Computed values

[RPBE on rescaled r²SCAN geometries] cubic RhAl (rhodium aluminide) (Pm3̄m, cubic), Br at a vacancy trap on the Rh sublattice, Br adjacent to 8 Al and 6 Rh, including the cost of creating the vacancy, HBr as Br source with H₂ as by-product, elemental reservoir for the removed Rh (remark: not checked against measurements): solution energy without ZPE correction = 6.25 eV, solution energy E_sol with r²SCAN ZPE = 6.25 eV
[RPBE on r²SCAN geometries] hexagonal TaN (tantalum mononitride) (P6̄2m, hexagonal), vanadium at an interstitial site (remark: not checked against measurements; may not be converged with the cell's size): dissolution energy of V, referenced to bulk V = 7.59 eV